Calculated properties

When InAl2As3 [P3m1] is calculated with LDA, the calculated Eg (direct) is 0.844 eV. When ZrTi3O8 [P-4m2, no. 115] (under uniaxial strain of -3% in the [001] direction) is calculated with GFN1-xTB (tight binding), the calculated bandgap energy is 1.60 eV.